DFT results

LaInTe2 [Amm2, orthorhombic] / r2SCAN and r2SCAN+rVV10 / clamped-ion dielectric permittivity ε(∞): 19.4 / refr. index: 4.40 / refractive index anisotropy (Δn): 1.448 / reflectance R (hν < Eg): 0.397 / electronic polarizability: 25.5 Å³ per formula unit / highest polar LO phonon frequency: 168 cm^-1
CdInSbTe [R3m] / r2SCAN+rVV10 and r2SCAN (remark: signs depend on the cell's orientation) / e15 component of the piezoelectric stress tensor: 0.03 C/m2 / e22 component of the piezoelectric stress tensor: 0.01 C/m2 / e31 component of the piezoelectric stress tensor: -0.01 C/m2 / e33 component of the piezoelectric stress tensor: -0.01 C/m2
C10H16Li4N2O10 [P-1, triclinic], hole transport / HSE06+SOC (remark: The holes are so heavy that they may hop rather than move in bands, which the calculation assumes) / thermoelectric power at 600 K and a carrier density of 1e+18 cm⁻³: 783 uV/K / thermoelectric power at 600 K and a carrier density of 1e+19 cm⁻³: 584 uV/K / thermoelectric power at 600 K and a carrier density of 1e+20 cm⁻³: 386 uV/K / thermoelectric power at 600 K and a carrier density of 1e+21 cm⁻³: 185 uV/K
La4CuO7 [C2/m, monoclinic] / r²SCAN / mean linear thermal expansivity at 100 K: 6.8 ×10⁻⁶ K⁻¹ / mean linear thermal expansivity at 200 K: 10.5 ×10⁻⁶ K⁻¹ / mean linear thermal expansivity at 300 K: 11.8 ×10⁻⁶ K⁻¹ / mean linear thermal expansivity at 400 K: 12.4 ×10⁻⁶ K⁻¹ / mean linear thermal expansivity at 500 K: 12.7 ×10⁻⁶ K⁻¹ / mean linear thermal expansivity at 700 K: 13.0 ×10⁻⁶ K⁻¹
ordered GaSb0.5P0.5 [I-42d, tetragonal] / r²SCAN / 298 K rms displacement ⟨u_c²⟩^(1/2) of gallium atoms: 0.093 Å / root-mean-square displacement of gallium perpendicular to the c axis at 298 K: 0.093 Å / 298 K rms displacement ⟨u_c²⟩^(1/2) of antimony atoms: 0.089 Å / root-mean-square displacement of antimony perpendicular to the c axis at 298 K: 0.087 Å / 298 K rms displacement ⟨u_c²⟩^(1/2) of phosphorus atoms: 0.084 Å / root-mean-square displacement of phosphorus perpendicular to the c axis at 298 K: 0.086 Å
Pt4SeS3 [P-4m2, tetragonal] / r²SCAN / clamped-ion dielectric permittivity ε(∞): 13.2 / ionic permittivity: 1.12 / refr. index: 3.63 / refractive index anisotropy (Δn): 0.780 / reflectance R (hν < Eg): 0.323 / electronic polarizability: 29.7 Å³ per formula unit
ordered Hg0.25Zn0.75Se [Pmn2_1, orthorhombic] / r2SCAN+rVV10 and r2SCAN / electron Fröhlich coupling constant: 0.398 / polaron binding energy E_pol (electron): 9.2 meV / polaron-renormalized electron effective mass: 0.10 m0 / hole Fröhlich parameter αh: 0.947 / polaron binding energy for holes: 22 meV / mean LO phonon frequency ωLO: 23 meV
CsSmZnTe3 [Cmcm] / r2SCAN+rVV10 (remark: 4f levels left out) / calculated minimum vertical gap between the valence and conduction bands: 1.67 eV / calculated electronic band gap Eg with SOC included: 1.42 eV / calculated minimum vertical band gap in the presence of SOC: 1.45 eV